Computed values

Formula & Case & Method & Remark & Binding energy (positive if bound) relative to 2 separate atoms of interstitial H 4.8 Å into the amorphous Hf0.5Zr0.5O2 (Fermi level at the CBM of Si) [eV] \\
\hline
O vacancy with added 2 H near the interface of Hf0.5Zr0.5O2/SiO2 on Si(001) & depth 0.1 Å in the amorphous Hf$_{0.5}$Zr$_{0.5}$O$_2$, from interface 2 (the first interface between SiO$_2$ and Hf$_{0.5}$Zr$_{0.5}$O$_2$) & hybrid DFT (HSE06) & one site in one model; includes a wider rearrangement of the stack; not checked against measurements & 0.37 \\